| Compound | Symmetry | Case | Theory | EA [eV] | measured |
|---|---|---|---|---|---|
| titanium dioxide-II(010) surface | - | film 5.5 angstroms in thickness | PBEsol | 4.65 | TiO2 (phase not stated): electron affinity = 4.2 eV (approximate, solar cell photoanode) |
| Bi2Sb2SeTe2S3 | - | Si substituting for Sb (3-fold site) in a sheet, 25% Si | PBE | 4.91 | - |
| HgTeWO₆(100) surface | P4̄2₁m | film 5.3 angstroms in thickness | HSE06@PBE | 3.86 | - |
| Bi₄Sb₂Te₉ | - | sheet | r²SCAN+D4 | 4.36 | - |
| HfSnO4 | P21/c | (001) surface, 5.3 Å film | PBEsol | 4.43 | - |
| BN | F-43m | (110) surface, 9.0 Å film | PBE | 4.33 | BN (cubic, F-43m): electron affinity = -0.3 eV |
| SiGeO4 | P21 | (100) surface, 13.0 Å film | PBEsol | 5.65 | - |
| SiS₂ (silicon disulfide) | - | selenium replacing sulfur (Se_S) in a sheet, substitution level 1/24 | r²SCAN+D3(BJ) | 3.69 | - |
| beta-silicon nitride(0001) surface | - | film 5.9 angstroms in thickness | HSE06@PBE | 3.41 | Si3N4 (amorphous): electron affinity = 2 eV |
| 1T-platinum diselenide | - | sheet, 2L | vdW-DF-C09 | 4.79 | - |
| barium lead sulfide BaPbS₂ | R3̄m | (112̄0) face, film 4.3 angstroms in thickness | HSE06@PBE | 1.47 | - |
| beryllium zinc oxide BeZnO₂ | P3m1 | (112̄0) face, film 4.5 angstroms in thickness | optB86b-vdW | 3.80 | - |
| Zn₂As₃I(001) surface | C2/c | film 3.9 angstroms in thickness | MS2 | 3.75 | - |
| LiInAsCl | R3m | (11-20) surface, 4.2 Å film | SCAN | 3.20 | - |
| zinc-blende copper(I) chloride(110) surface | F4̄3m | film 9.4 angstroms in thickness | PBE | 4.09 | - |
| NaLuS2 | R-3m | (11-20) surface, 7.6 Å film | HSE06 | 2.17 | - |
| ordered Sn₀.₅Ge₀.₅(112̄0) surface | R3̄m | film thickness: 8.8 Å, termination: H | BLYP | 4.21 | - |
| BAlP₂(112̄0) surface | R3m | film 5.3 angstroms in thickness | PBEsol | 4.03 | - |
| tantalum niobium selenide TaNbSe₃ | P2₁/m | (010) face, film 5.2 angstroms in thickness | PBE | 4.29 | - |
| PbFCl-type lanthanum oxychloride(100) surface | - | film 10.3 angstroms in thickness | r2SCAN | 1.25 | - |
| ScSbTe₃ | P2/m | sheet, 3L | LDA | 5.16 | - |
| SnGeSi | Cm | (010) surface, 8.3 Å film, hydrogen-capped | rVV10 | 3.60 | - |
| KHS | P21/m | (110) surface, 9.5 Å film | PBE+D3 | 1.35 | - |
| monoclinic zirconia(010) surface | P2₁/c | film 7.9 angstroms in thickness | PBE | 1.69 | ZrO2 (phase not stated): electron affinity = 2.07 eV |